Calculated properties

Crystal, Symmetry, System, Theory, Remark, Electron affinity [eV], observed
tetragonal SiS2 (1 1 0), -, 9.5 Å film, PBE, -, 4.31, -
monoclinic InTeI, P21/c, "ultrathin sheet, 1 layer", PBE+D3(BJ), -, 4.43, -
monoclinic RbBSe3 (0 1 0), P21/c, 18.4 Å film, PBE, -, 2.10, -
ScFeCl6, -, ultrathin sheet, r2SCAN, -, 6.45, -
monoclinic BaThTe4 (1 1 0), C2/m, 17.1 Å film, r2SCAN+D4, -, 4.71, -
trigonal Mg2AsI (11-20), P3m1, 6.2 Å film, HSE06@PBE, -, 3.79, -
monoclinic In2Si2O7 (1 1 0), C2/m, 15.7 Å film, PBEsol, -, 5.19, -
WMoO6, Pm, "sheet, 2 layers", vdW-DF, doubtful, 6.94, -
monoclinic ordered In0.5Ga0.5S0.75Te0.25, Cm, "ultrathin sheet, 1 layer", HSE06@PBE, -, 3.96, -
scacchite (MnCl2), R-3m, "ultrathin sheet, 1 layer", PBEsol, not the ground state, 4.32, -
monoclinic Sc5AlN6 (1 0 0), C2/m, 13.4 Å film, PBE, -, 3.20, -
monoclinic ordered In0.375Ga0.625Se, Cm, "ultrathin sheet, 2 layers", PBE+D3, doubtful, 4.13, -
trigonal ordered Cd0.5Hg0.5Te (11-20), P3m1, 6.9 Å film, r2SCAN, -, 3.80, -
3C-SiC (1 1 0), -, "20.0 Å film, hydrogen-capped", AM05, -, 3.54, -
trigonal B2NP (11-20), P3m1, 8.6 Å film, PBE, -, 3.90, -
rhombohedral ordered In0.5Al0.5N (11-20), R3m, 8.3 Å film, HSE06@PBE, -, 4.06, -
trigonal Cd2AsBr (11-20), P3m1, 4.5 Å film, PBEsol, -, 3.62, -
orthorhombic ordered Sc0.6In0.4N (0 1 0), Immm, 9.2 Å film, PBE, -, 2.73, -
corundum-type In2O3 (0001), -, 9.8 Å film, HSE06@PBE, -, 4.97, In2O3 (Ia-3): electron affinity 4.5 eV
Zr2PtSe2S4, -, ultrathin sheet, LDA, -, 5.16, -
trigonal AgGaO2 (11-20), P3m1, 6.4 Å film, PBE, "doubtful: the cells may differ in a second way, such as a distortion that only some of them made, so their differences needn't come from the stated change", 5.41, -
InGa2Se3, -, ultrathin sheet, PBEsol, -, 3.84, -
rhombohedral MgSiN2 (11-20), R-3m, 8.5 Å film, r2SCAN+rVV10, -, 1.98, -
In4GaAs2Sb3, Cm, "(010) surface, 6.7 Å film", PBEsol+D3, -, 4.37, -